Simulation summary

r2SCAN+rVV10 predicts that In4SeS2 (R-3m) (on the lattice of Bi4SeS2) has a computed band gap Eg of 0.00 eV.
optPBE-vdW predicts that U4Te3O4 (I4/mmm) has a total magnetic moment per atom of 0.91 Bohr magnetons per atom.
HSE06 hybrid DFT gives Hf2ZrVMn2Si4 (Cm) (+0.8% uniaxial strain along [010]) a density of electronic states g(E) within roughly 0.2 eV on either side of the Fermi level of 0.338 states/eV per atom, an energy relative to the unstrained structure of 0.723 meV/atom and a tension-positive uniaxial stress of 1.724 GPa.
LAK predicts that the Ti-Nb-Al compound Ti6NbAl5 (P2/m) has a density of electronic states g(E) within roughly 0.4 eV on either side of the Fermi level of 0.742 states/eV per atom.